[DFT (r2SCAN)] CsKAuAs [P21/m], at 2 GPa: unit-cell parameter a = 6.136 Å, cell parameter along the b axis = 6.195 Å, c = 6.793 Å, mass density = 5.997 g/cc, mean nearest-neighbour distance = 2.973 Å, average distance from the As site to its 2 nearest neighbors = 2.496 Å
[DFT (PBEsol)] Sc3SiC [Pm-3m]: V/N = 16.8 A^3/atom
[DFT (PBEsol)] Mo3Ag2Cu3 [Amm2]: elastic Debye temperature θD = 244.0 K
[DFT (PBEsol)] Sc2Sb [P4/nmm]: density of states within about 0.4 eV of the Fermi energy = 0.855 states/eV per atom
[DFT (PBEsol)] cubic intermetallic Zr2MoRu [Fm-3m]: second-order elastic constant C44 = 53.48 GPa, Drude plasma energy ħω_p averaged over directions = 6.909 eV, directionally averaged resistivity–mean free path product = 6.322 10⁻¹⁶ Ω m², Poisson's ratio νH in the Hill approximation = 0.334, polycrystalline longitudinal sound velocity = 5.462 km/s, transverse acoustic velocity vT in polycrystalline form = 2.728 km/s
[DFT-LDA] monoclinic AgCuGe4P6 [Cm]: density of states within about 0.4 eV of the Fermi energy = 0.137 states/eV per atom
[DFT (PBEsol)] orthorhombic intermetallic Pd3In [Pmmn]: V/N = 15.6 A^3/atom
[hybrid DFT (HSE06)] 4H-carborundum [P63mc]: calculated band-gap energy = 3.22 eV; vs measured: band gap = 3.25 eV (4H, 300 K)
[CHGNet 0.3.0 (machine-learned potential)] rhombohedral intermetallic Ni4Au [R-3m], external pressure of 8 GPa (remark: without LO-TO splitting): highest phonon wavenumber at q = 0 (without LO–TO splitting) = 291 1/cm
[DFT (r2SCAN)] tetragonal yttrium zirconium phosphide Y2ZrP3 [I4/mmm], +1% isotropic strain within the (001) plane: unit-cell parameter a = 3.959 Å, c = 16.53 Å, mass density = 4.640 g/cc, mean nearest-neighbour distance = 2.711 Å, shortest Zr–X distance (X in the first shell) = 2.670 Å, first-shell Zr bond distance (max.) = 2.800 Å
[PET-MAD-S 1.6 (machine-learned potential)] hexagonal intermetallic Au2Cu3In [P-62m] (remark: without LO-TO splitting): highest phonon wavenumber at q = 0 (without LO–TO splitting) = 205 1/cm
[r²SCAN+D3(BJ)] trigonal ordered SnS1.5Se0.5 [P-3m1] (remark: without LO-TO splitting): highest phonon wavenumber at q = 0 (without LO–TO splitting) = 331 1/cm
[DFT (r2SCAN)] orthorhombic lead cadmium telluride PbCd2Te3 [Pmn21]: directionally averaged hole effective mass (harmonic mean) = 0.456 m_e
[DFT (r2SCAN)] trigonal intermetallic Mn3Al2Sn [P-3m1]: V/N = 15.2 A^3/atom
[DFT (r2SCAN)] orthorhombic intermetallic VRu2 [Immm]: V/N = 13.5 A^3/atom
[hybrid DFT (HSE06)] MgHgTe2 [P3m1] (remark: without LO-TO splitting): highest phonon wavenumber at q = 0 (without LO–TO splitting) = 264 1/cm